Simulation summary

Q: What does transition-state theory on rev-vdW-DF2//r²SCAN+rVV10 give for the reaction [C4H9S]* + MoOF4 → F* + [C4H9S]MoOF3* at a full inhibitor layer of butanethiol (bound by BuSH → C4H9S* + ½ H2; 5.9 per nm²), less one molecule per cell, on clean Mo(110) (1.54 nm² cell, gas at 10 Pa) (remark: not checked against measurements; a structure isn't fully relaxed; from a constrained structure, not a true saddle; its electronic state is in doubt; the adsorbed precursor is ionized, so this holds only at about one per cell; the top may be a constrained point on the way into the layer; with estimated vibrations)?
A: The Arrhenius activation energy at 400 °C, relative to the adsorbed state is 0.18 eV and the base-10 logarithm of the unimolecular rate constant from the adsorbed state in s⁻¹ at 400 °C is 10.8.

Q: What does transition-state theory on rev-vdW-DF2//r²SCAN+rVV10 give for the reaction O-H* + MoCl5 → O-MoCl4* + HCl at a full inhibitor layer of butyl(dimethylamino)dimethylsilane (bound by SiMe2(nBu)(NMe2) + H* → SiC6H15* + C2H7N; 2.7 per nm²), less one molecule per cell, on non-crystalline Al2O3 with 7.2 surface OH groups per square nanometer (1.11 nm² cell, gas at 10 Pa) (remark: not checked against measurements; an unconfirmed saddle; one patch of a glass that a learned potential made; the reference layer relaxed to a lower form; the slab has a lower form; with estimated vibrations)?
A: The Arrhenius activation energy at 400 °C, relative to the adsorbed state is 1.13 eV, the base-10 logarithm of the unimolecular rate constant from the adsorbed state in s⁻¹ at 400 °C is 4.8 and the log10 of the reactive sticking coefficient at 400 °C is -6.5.

Task: estimate the transition-state theory on r²SCAN+rVV10 result for the reaction O-H* + EtI → O-C2H5* + HI (EtI = iodoethane) on methylated amorphous SiO2 with 2.8 × 10¹⁴ Si-CH3/cm² and 1.4 × 10¹⁴ OH/cm² (SiOCH model) (1.45 nm² cell, gas at 10 Pa) (remark: this method missed its lab check on sticking probabilities; one patch of a glass that a learned potential made; the slab may have a lower form).
Answer: Arrhenius activation energy at 250 °C, relative to the adsorbed state 2.01 eV, log10 of the first-order pre-exponential factor for reaction of the adsorbed species in s⁻¹ at 250 °C 13.0, base-10 logarithm of the unimolecular rate constant from the adsorbed state in s⁻¹ at 250 °C -6.4, decadic logarithm of the reverse reaction rate constant, k in s⁻¹, at 250 °C -2.2 and log10 of the reactive sticking coefficient at 250 °C -18.8

Q: What does transition-state theory on rev-vdW-DF2//r²SCAN+rVV10 give for the reaction [C4H10O3Si]H* + HfCp(NMe2)3 → [C4H10O3Si]Hf(C5H5)(NMe2)2* + HNMe2 (HfCp(NMe2)3 = (cyclopentadienyl)tris(dimethylamido)hafnium) at a full inhibitor layer of butyltrihydroxysilane (bound by Si(nBu)(OH)3 + NH2* → SiC4H11O3* + NH3; 3.4 per nm²) on amorphous Si3N4 with 4.3×10¹⁴ cm⁻² NH2 and 4.3×10¹⁴ cm⁻² NH (1.16 nm² cell, gas at 10 Pa) (remark: not checked against measurements; an unconfirmed saddle; its edge-sharing tetrahedra may be unusually reactive; one patch of a glass that a learned potential made; the slab has a lower form; with estimated vibrations)?
A: The Arrhenius activation energy at 250 °C, relative to the adsorbed state is 0.88 eV, the base-10 logarithm of the unimolecular rate constant from the adsorbed state in s⁻¹ at 250 °C is 0.5, the decadic logarithm of the reverse reaction rate constant, k in s⁻¹, at 250 °C is 10.5 and the log10 of the reactive sticking coefficient at 250 °C is -13.7.

Task: estimate the transition-state theory on rev-vdW-DF2//r²SCAN+rVV10 result for the reaction Hf(OtBu)4 → C16H35HfO4* + H* (by C-H scission; Hf(OtBu)4 = tetrakis(tert-butoxo)hafnium) at a full inhibitor layer of trimethoxy(propyl)silane (bound by Si(nPr)(OMe)3 → SiC6H15O3* + ½ H2; 1.9 per nm²), less one molecule per cell, on bare Ru(0001) (1.57 nm² cell, gas at 10 Pa) (remark: not checked against measurements; with estimated vibrations).
Answer: Arrhenius activation energy at 250 °C, relative to the adsorbed state 0.49 eV, base-10 logarithm of the unimolecular rate constant from the adsorbed state in s⁻¹ at 250 °C 6.6, decadic logarithm of the reverse reaction rate constant, k in s⁻¹, at 250 °C 4.4 and log10 of the reactive sticking coefficient at 250 °C -5.6

Q: What does transition-state theory on rev-vdW-DF2//r²SCAN+rVV10 give for the reaction Ru(chd)(CO)3 → Ru(chd)(CO)2* + CO* (Ru(chd)(CO)3 = tricarbonyl(1,3-cyclohexadiene)ruthenium) at a full inhibitor layer of acetic acid (bound by AcOH → C2H3O2* + ½ H2; 5.6 per nm²) on clean TiN(100) surface (1.78 nm² cell, gas at 10 Pa) (remark: not checked against measurements; from a constrained structure, not a true saddle; its electronic state is in doubt; with estimated vibrations)?
A: The Arrhenius activation energy at 250 °C, relative to the adsorbed state is 3.74 eV and the base-10 logarithm of the unimolecular rate constant from the adsorbed state in s⁻¹ at 250 °C is -24.7.

Task: estimate the transition-state theory on r²SCAN+rVV10 result for the reaction [C4H4N]* + HfCl4 → Cl* + [C4H4N]HfCl3* at a full inhibitor layer of pyrrole (bound by pyrrole → C4H4N* + ½ H2; 4.0 per nm²) on clean Cu(111) (1.48 nm² cell, gas at 10 Pa) (remark: not checked against measurements; an unconfirmed saddle; with estimated vibrations).
Answer: Arrhenius activation energy at 250 °C, relative to the adsorbed state 0.28 eV, log10 of the first-order pre-exponential factor for reaction of the adsorbed species in s⁻¹ at 250 °C 13.1, base-10 logarithm of the unimolecular rate constant from the adsorbed state in s⁻¹ at 250 °C 10.4, decadic logarithm of the reverse reaction rate constant, k in s⁻¹, at 250 °C -1.2 and log10 of the reactive sticking coefficient at 250 °C 0.0

Task: estimate the transition-state theory on optB88-vdW//r²SCAN+rVV10 result for the reaction PCl3 → PCl2* + Cl* (opening one of the surface's Si-Ge bonds) on (2×1)-reconstructed Si0.5Ge0.5(100) with each dimer atom capped by one Cl (1.22 nm² cell, gas at 10 Pa) (remark: r2SCAN+rVV10 missed its lab check on sticking probabilities; one random arrangement of the alloy).
Answer: Arrhenius activation energy at 250 °C, relative to the adsorbed state 1.80 eV, base-10 logarithm of the unimolecular rate constant from the adsorbed state in s⁻¹ at 250 °C -5.3, decadic logarithm of the reverse reaction rate constant, k in s⁻¹, at 250 °C 4.5 and log10 of the forward rate per site in s⁻¹ at 250 °C, ignoring the reverse reaction -14.1